We ran rev-vdW-DF2//r2SCAN+rVV10 on the etch step (*N)2(*NH)SiCl + HF(g) → (*N)2(*NH)SiF + HCl(g) (HF replacing Cl) on β-Si3N4(0001) with 6.0 NH2 and 6.0 NH per nm² (1.50 nm² cell) (remark: not checked against measurements) and found that its adsorption energy ΔE_ads of the unreacted species (more negative = more strongly bound) is -0.77 eV.

When the reaction H2O(g) → OH* + H* (dissociative adsorption; OH goes to the In atom and H to the P atom) at two bonded surface atoms (bare In and bare P) on bare InP (110) surface (computational cell spanning 1.47 nm^2) is calculated with RPBE//r2SCAN+rVV10 (remark: not checked against measurements), the binding energy of the reactant to the surface (negative if bound) is -0.49 eV, the final-state energy referenced to the separated reactants is 0.80 eV and the ΔE_r (separated reactants → product) at the best site found is -0.06 eV.

We ran ωB97M-V//r2SCAN+rVV10 on the etch step *TiF + HF(g) → *TiF-F + H (on 1 O) (HF splitting its H-F bond) on fluorinated anatase TiO2(001) carrying 4.7 atop F per square nanometre (in-plane supercell area: 1.28 nm2) (remark: not checked against measurements) and found that its adsorption energy E_ads prior to reaction, with negative values for exothermic adsorption is -0.54 eV and its energy of reaction, separated reactants to product is -1.00 eV.

When the etch step *Ta + *OH + HI(g) → *Ta-I + H2O(g) (HI turning OH into H2O) on amorphous Ta2O5 with 4.7 OH per nm² (at a site with one Ta that starts bonded to O at 1.86, O at 1.90, O at 1.93, O at 1.97, O at 2.16 and O at 2.17 Å, 1.27 nm² cell) is calculated with rev-vdW-DF2//r2SCAN+rVV10 (remark: not checked against measurements; one patch of a glass that a learned potential made; the surface is metastable, as it has a lower form), the adsorption energy ΔE_ads of the unreacted species (more negative = more strongly bound) is -0.47 eV, the energy of reaction for infinitely separated reactants and products is -0.22 eV, the reaction energy from separated reactants to separated products at the most favorable site found is -0.46 eV and the reaction energy ΔE_r (free reactants to adsorbed products, desorption excluded) is -0.44 eV.

We ran r2SCAN+rVV10 on the reaction Ta-O-H* + SiH3(NiPr2) → Ta-O-SiH3* + HNiPr2 (next cycle's ligand exchange; following O-H* + TaCl5 → O-TaCl4* + HCl and then O-TaCl4* + H2O → O-TaCl3(OH)* + HCl and then O-TaCl3(OH)* + H2O → O-TaCl2(OH)2* + HCl and then O-TaCl2(OH)2* + H2O → O-TaCl(OH)3* + HCl and then O-TaCl(OH)3* + H2O → O-Ta(OH)4* + HCl; the grafted Ta is bonded to one O and one OH of the surface) on hydroxylated α-cristobalite SiO2(101) (single silanols, 4.9 OH/nm²) (computational cell spanning 1.63 nm^2) (remark: not checked against measurements) and found that its binding energy of the reactant to the surface (negative if bound) is -1.01 eV, its energy of reaction ΔE_r (reactants and products both separated) is -0.88 eV, its energy of reaction with all products still adsorbed, relative to the isolated reactants is -1.45 eV and its E_des of the gas-phase product is 0.57 eV.

When the ligand transfer F* + Hacac → acac* + HF, which hands acac to a top Al atom (originally bonded to 5 F) on α-AlF3(01-12) at its fivefold-coordinated site (in-plane supercell area: 1.92 nm2) is calculated with r2SCAN+rVV10 (remark: not checked against measurements), the adsorption energy E_ads prior to reaction, with negative values for exothermic adsorption is -2.41 eV and the reaction energy at infinite separation of both reactants and products is -1.24 eV.

We ran r2SCAN+rVV10 on the etch step (*Si)SiBr3 + Br(g) → *Si• + SiBr4(g) (Br• breaking the last Si-Si back bond; once the site has reacted with 2 HBr) on Si(100)-(2×1), with one H on each dimer atom (1.18 nm² cell) (remark: not checked against measurements; without the halogen atom's spin-orbit coupling) and found that its adsorption energy E_ads prior to reaction, with negative values for exothermic adsorption is -0.44 eV and its reaction energy at infinite separation of both reactants and products is -1.65 eV.

We ran r2SCAN+rVV10 on the reaction AlCl3(g) → AlCl2* + Cl* (dissociative adsorption; AlCl2 goes to the N rest atom and Cl to the Al adatom) at an adatom and the nearest rest atom (bare Al and bare N) on clean AlN(000-1)-2×2 with Al adatoms (1.00 nm² cell) (remark: not checked against measurements) and found that its binding energy of the reactant to the surface (negative if bound) is -5.37 eV and its final-state energy referenced to the separated reactants is -6.10 eV.